First-principles data

Bi2YS4Cl [C2/m] (at 1.5 GPa) was studied in HSE06, where its calculated minimum direct band gap equals 2.845 eV.
Within LMBJ, RbMg4Sb3 [P4/mmm, no. 123] is found to have a calculated minimum direct band gap of 1.441 eV.
Ag2HgSiS2Se2 [Fmm2, no. 42] was studied in HSE06, where its calculated minimum direct band gap equals 1.326 eV and its orientationally averaged effective hole mass (harmonic average) equals 0.675 m_0.
Within HISS, C18H10Cl2 [P-1, no. 2] (under 3 GPa) is found to have a calculated minimum direct band gap of 1.710 eV and an orientationally averaged effective hole mass (harmonic average) of 1.954 m_0.